* InCo3BiS2 (R-3m), Ge substituting for Bi, 1 in 4: PET-OMat-S (machine-learned potential) substitutional energy -0.3 eV
* ordered Hf0.25Zr0.75O2 (I-42m): HSE06@PBE calculated largest Eg near the Fermi energy 6.159 eV, calculated energy gap between occupied and unoccupied states 6.159 eV